Calculated properties

At the PBEsol with a finer k-mesh on r2SCAN+rVV10 geometries level, a short-circuited Ru(0001)/HfO2(111)/Ru(0001) capacitor with a polar Pca2_1 film (6 cation planes thick, hcp Ru strained to fit the film, abrupt single-domain model, polarization counted from cubic fluorite, polarized from bottom to top, with one O vacancy just under cation plane 2 from the bottom (by its place in the cubic fluorite), on a site that is threefold in the bulk, one per 45 Å², neutral cell) (remark: not checked against measurements; includes a local reversal of the film's polarization; the defect may be spread over several sites; includes a slide or shear of the stack) shows a vacancy formation energy (relative to O2 at 0 K, uncorrected) of 4.85 eV.
At the r2SCAN+rVV10 level, a single Ta atom adsorbed on Au(111) shows an energy in the hcp hollow less that in the fcc hollow of -0.024 eV.
At the r2SCAN-D4//ωB97X-D3(BJ) level, the gas-phase dissociative ionization e⁻ + Ti(OMe)4(NHMe2) → Ti(OMe)3(NHMe2)⁺ + OCH3 + 2 e⁻ (remark: not checked against measurements) shows a thermochemical threshold energy at 0 K of 8.50 eV.
According to r2SCAN on r2SCAN+rVV10 geometries, a Cl atom (bonded to Si of the surface) of reacted ClF3 (split into Cl (on Si) and 3 × F (on Si)) on Si(110), with one H on each top Si atom (coverage 0.80 per nm²) (remark: other products may be lower) has a Bader charge of Cl (ground state) of -0.77 e, a Bader charge of Cl (with the core hole, counting its charge) of -0.07 e and an adsorbate's gain of Bader electrons with the core hole (which overstates the charge transfer) of 0.27.
According to RPBE on r2SCAN geometries, substitutional lithium on an tantalum site in a-Ta4N (mean of the per-site values) (remark: not checked against measurements; a learned potential made the glass; only 1 site gave a value; sites were chosen for an easy hop of the host's atom) has an activation energy of the vacancy hop relative to Ta's own (barrier difference less binding) of -1.09 eV.
According to r²SCAN, an extra V atom in amorphous Cu50Ta50 (relaxed from the largest voids, mean over sites) (remark: a learned potential made the glass) has a Bader charge of V (at rest) of 0.50 e, a Bader volume of V (at rest) of 11.9 Å³, a magnetic moment of V (at rest) of 1.00 μB and a distance from V to its nearest atom (at rest) of 2.37 Å.
According to transition-state theory on r2SCAN+rVV10, the etch step (*O)2Si(OH)2 + H2O(g) → (*O)Si(OH)3 + *OH (H2O breaking the Si-O back bond, with a neighbouring group of the surface as the proton's relay; once the site has reacted with 1 H2O) on amorphous Si2N2O surface with 1.7 NH2/nm², 3.4 OH/nm² and 3.4 NH/nm² (scission of the 1.63 Å bond at the Si with starting Si-O bonds of 1.60, 1.63, 1.63 and 1.63 Å, in-plane cell area 1.18 nm²) (remark: this method missed its lab check on barriers; its edge-sharing tetrahedra may be unusually reactive; one patch of a glass that a learned potential made; one site of one small amorphous model; the surface is metastable, as it has a lower form) has a log10 of the rate of crossing the barrier in s⁻¹ (from the gas at 1 Torr, per free site, 250 °C) of -1.4, a log10 of the rate of crossing the barrier in s⁻¹ (from the gas at 1 Torr, per free site, 600 °C) of 0.0, a log10 of the rate constant of crossing the barrier in s⁻¹ (from the adsorbed state, 25 °C) of -5.0, a log10 of the rate constant of crossing the barrier in s⁻¹ (from the adsorbed state, 250 °C) of 2.7 and a log10 of the rate constant of crossing the barrier in s⁻¹ (from the adsorbed state, 600 °C) of 6.8.
At the r²SCAN level, HfO2 in the tetragonal P42/nmc phase with 6.25% lanthanum and 6.25% phosphorus substitution on the cation sublattice (zero external stress, random alloy modelled by one Hf28La2P2O64 SQS) (remark: the same calculation in r2SCAN+rVV10 missed its lab check; the tetragonal cell is distorted, and is tetragonal only on average; the cell is held, and may deform if free; functionals disagree widely) shows a mean static permittivity (at fixed strain) of 48.0, a lowest principal static permittivity (at fixed strain) of 24.7, a middle principal static permittivity (at fixed strain) of 49.5 and a highest principal static permittivity (at fixed strain) of 69.7.
At the r2SCAN on r2SCAN+rVV10 geometries level, reacted AsH3 (split into As (on Pt) and 3 × H (on Pt)) on adsorbate-free Pt (111) facet (adsorption density 0.94 nm⁻²) (remark: other products may be lower) shows a work function with the adsorbate of 5.38 eV.
At the PW6B95-D3(BJ)//ωB97X-D3(BJ) level, the protolysis reaction RhCl(PF3)2(g) + (CH3)2NNH2(g) → Rh(CH3N(CH3)NH)(PF3)2(g) + HCl(g) (remark: the same calculation in ωB97M-V missed its lab check on activation energies; the saddle lies below the separated products) shows an activation enthalpy at 298 K (from separated reactants, singlet path) of -47.7 kJ/mol.
At the LAK on r2SCAN geometries level, an In atom (bonded to 6 O at 2.12 to 2.41 Å) in amorphous indium-zinc oxide (2:1 In:Zn) (defect-free quenched configuration #8) (remark: such values missed their lab check, which had only other elements; a learned potential made the glass; the sign means little, as η is near 1) shows a quadrupole coupling C_Q of ¹¹⁵In of -137 MHz.
At the rev-vdW-DF2//r2SCAN+rVV10 level, the reaction SnH4(g) → SnH3* + H* (dissociative adsorption) at neighbouring atoms of two dimers in one row (bare Ge and bare Ge) on adsorbate-free Si(001)-(2×1) (slab model with a 2.36 nm² lateral cell) (remark: not checked against measurements) shows an adsorption energy before reaction (negative if bound) of -0.65 eV.
According to PBEsol ΔSCF on r2SCAN+rVV10 geometries, a Si atom (bonded to 3 H and Si; 2.5 Å above the adsorbate-free surface's top heavy atom) of intact adsorbed Si2H6 on bare β-Si3N4 (0001) surface (adsorption density 0.67 nm⁻²) (remark: its lab check passed, but had no case like this; the surface is metastable, as it has a lower form; at best metastable, as a reacted form is lower) has a core-level Si 2p3/2 binding energy (from the vacuum level of the adsorbate-free surface, calibrated to one measured line) of 106.04 eV and a core-level Si 2p3/2 binding-energy shift (relative to the substrate's own line) of -0.69 eV.
According to LAK on r2SCAN geometries, an O atom (bonded to 1 Ga and 2 Zn at 1.83 to 2.00 Å) in a-In–Ga–Zn–O with cation ratio In:Ga:Zn = 2:1:2 (defect-free quenched configuration #5) (remark: such values missed their lab check; a learned potential made the glass) has a quadrupole coupling C_Q of ¹⁷O of 2.02 MHz.
According to r²SCAN, the recoil ejection of AlCl2 from the surface of initially clean Al(111) with 7.3 Cl atoms added per nm² (outward momentum normal to the surface imparted to the entire AlCl2 moiety, attached via 2 Al–Cl bonds with its Al lying 2.07 Å beneath the topmost atom, 0.83 nm² simulation cell, 0 K) has a mean length of its Al-Cl bonds to the surface (before the kick) of 2.19 Å, a mean Al-Cl bond length within the group (before the kick) of 2.11 Å, a total Bader charge of the group (before the kick) of 0.76 e, a Bader charge of the kicked Al (before the kick) of 2.38 e and a mean Bader charge of the Cl bonded to it (before the kick) of -0.84 e.
According to RPBE//rev-vdW-DF2, the elementary step AlH(CH2CHCH2)* + * → AlH* + CH2CHCH2* on Al-terminated Ni2Al3(10-11) (remark: this method puts whole depositions too far uphill) has a reaction energy (each species adsorbed separately) of -0.34 eV.